Computed values

We ran G0W0 from HSE06 on CdRbAs3O6 (P3, trigonal) (start: HSE06) and found that its minimum direct G0W0 band gap (HSE06 starting point) is 4.50 eV and its Eg^dir − Eg (HSE06+G0W0) is 0.04 eV.

We ran r2SCAN+rVV10 on CsAgI2 (Cmcm) and found that its density ρ is 5.16 g/cm^3, its decomposition energy (negative if stable) is 7 meV per atom and its cohesive energy (E_coh) is 2.75 eV atom⁻¹.

When Li3PdAl (R3m) is calculated with DFT (r2SCAN), the formation energy from the elements is -0.39 eV atom⁻¹.

We ran DFT (r2SCAN) on Sc4CS2 (Cmmm, orthorhombic) and found that its formation energy from the elements is -1.48 eV atom⁻¹.

When PdNa2As (Cmcm, orthorhombic) is calculated with r2SCAN+rVV10, the mean atomic volume is 20.9 Å³ per atom.

When Pd2CsSe3 (R-3m, rhombohedral) is calculated with hybrid DFT (HSE06), the theoretical minimum direct band gap is 1.35 eV.

We ran hybrid DFT (HSE06) on Nb4LaNaO12 (Pm, monoclinic) and found that its theoretical bandgap is 3.59 eV.

When Pb2NaBrF4 (P4/mmm, tetragonal) is calculated with hybrid DFT (HSE06), the theoretical minimum direct band gap is 4.12 eV.

We ran DFT (r2SCAN) on Li4CuSbO5 (C2/m) and found that its ε_elec from r2SCAN is 3.65.

When SrCu4Ag (Cmmm) is calculated with DFT (r2SCAN), the mean atomic volume is 16.8 Å³ per atom.

We ran DFT (r2SCAN) on CsKCd3O4 (Cm) and found that its maximum thickness-extensional electromechanical coupling coefficient k_t² is 1.9 %, its maximum longitudinal piezoelectric strain coefficient d is 9.9 pC/N, its highest longitudinal piezoelectric stress constant is 0.38 C/m², its max. g33 over all orientations is 93.5 mV m/N, its dh is 3.8 pC/N and its highest shear piezoelectric constant d of any crystal cut is 24.0 pC/N.

When AlBa2SbO6 (Fm-3m, cubic) is calculated with DFT (r2SCAN), the effective hole mass mh* along the direction of largest mass is 1.81 m0, the vertical energy spacing from the valence band edge to the next band below is 0.00 eV, the minimum energy separation to the next conduction band for states near the CBM is 3.45 eV and the minimum VB1–VB2 splitting over states near the VBM is 0.00 eV.

When barium zirconium borate (R-3, rhombohedral) is calculated with DFT (r2SCAN), the ε_elec from r2SCAN is 3.27.

We ran DFT (r2SCAN) on Mg2CaLi3Ge3 (P-4m2, tetragonal) and found that its magnetization M is 0.00 μB/atom.

When MnCa2As2 (Cmc21, orthorhombic) is calculated with hybrid DFT (HSE06), the theoretical bandgap is 1.76 eV.

We ran an optimally tuned hybrid (PBE-based) on massicot (lead(II) oxide) and found that its tuned percentage of short-range HF exchange is 16.3 % and its spread of the Wannier function used for tuning is 1.67 Å².

We ran r2SCAN+rVV10 on Mg3CaTe4 (R-3m, rhombohedral) and found that its mean atomic volume is 27.4 Å³ per atom.

When NbGe2 (Fddd) is calculated with DFT (r2SCAN), the magnetization M is 0.00 μB/atom.

We ran DFT (r2SCAN) on Na5Mg7Ag2Sb7 (Pm) and found that its magnetization M is 0.00 μB/atom.

We ran DFT-PBEsol on In2Tl2Sr (I4/mmm, tetragonal) and found that its mean atomic volume is 30.1 Å³ per atom.

We ran DFT (r2SCAN) on YAuO2 (R-3m) and found that its formation energy from the elements is -2.44 eV atom⁻¹.

When NbLiNa2S4 (I-4, tetragonal) is calculated with hybrid DFT (HSE06), the theoretical minimum direct band gap is 3.55 eV.

When OsWV2 (Fm-3m, cubic) is calculated with DFT (r2SCAN), the formation energy from the elements is -0.30 eV atom⁻¹.

We ran DFT (r2SCAN) on CuNa2KO2 (I4mm, tetragonal) and found that its mean atomic volume is 16.8 Å³ per atom.

When Tl2Hg2Sr (I4/mmm, tetragonal) is calculated with DFT (r2SCAN), the density ρ is 10.00 g/cm^3, the decomposition energy (negative if stable) is 45 meV per atom, the cohesive energy (E_coh) is 1.67 eV atom⁻¹ and the density of states at the Fermi level is 0.44 per eV per atom.

When KYSb4O12 (P-31m) (temperature: 300) is calculated with DFT (r2SCAN), the maximum directional lattice thermal conductivity at 300 K from the Boltzmann transport equation with r2SCAN is 8.76 W/(m K), the isotopically pure average lattice thermal conductivity at 300 K (r2SCAN, BTE) is 6.21 W/(m K), the four-phonon scattering rate of heat-carrying phonons normalized to their total rate at 300 K (Boltzmann equation, r2SCAN functional) is 6 % and the phonon mean free path at 50% cumulative lattice thermal conductivity at 300 K (BTE, r2SCAN) is 30.4 nm.

When SrI2 (Pnnm) is calculated with r2SCAN+rVV10, the magnetization M is 0.00 μB/atom.

When SnTiBa2O6 (R-3m, rhombohedral) is calculated with DFT (r2SCAN), the theoretical Kane energy EP of the lowest direct interband transition is 0.00 eV.

When potassium hydride (Fm-3m, cubic) is calculated with HSE06+D3, the magnetization M is 0.00 μB/atom.

We ran PBE0 on ScOCl (Pmmn) and found that its DFT-PBE0 energy gap Eg is 6.76 eV.

When Pt2Sr (Fd-3m, cubic) is calculated with DFT (r2SCAN), the solar absorptance of a flat surface is 40 %, the plasmonic figure of merit −ε′/ε″ at 633 nm is 0.49, the spectral reflectance at 633 nm is 64 % and the visible light transmittance of a film 10 nm thick is 27 %.

We ran DFT (r2SCAN) on YCd2InS4 (P-3m1) and found that its electron effective mass m* is 0.22 m0.